Calculated properties

| Formula | Symmetry | Case | Method | Result |
|---|---|---|---|---|
| α-V2O5 | Pmmn | sheet, 2 layers | PBE+D3(BJ) | average nearest-neighbor distance ⟨d_NN⟩ 1.699 Å; thickness between the outermost atoms 8.762 Å; average layer spacing d_avg 4.512 Å |
| ordered Ge0.5Si0.5O2 | P21 | (100) surface, film 8.8 angstroms in thickness | PBE | average nearest-neighbor distance ⟨d_NN⟩ 1.655 Å; film thickness (nucleus to nucleus) 6.469 Å; shortest interatomic distance d_min 1.609 Å |
| CdGeBr6 | R3 | freestanding sheet, 2-layer-thick film | r2SCAN+D3(BJ) | average nearest-neighbor distance ⟨d_NN⟩ 2.532 Å; thickness between the outermost atoms 9.124 Å; average layer spacing d_avg 6.160 Å |
| Ta3B4 | Immm | (010) surface, film 8.2 angstroms in thickness | PBEsol | average nearest-neighbor distance ⟨d_NN⟩ 2.029 Å; film thickness (nucleus to nucleus) 6.567 Å; shortest interatomic distance d_min 1.754 Å |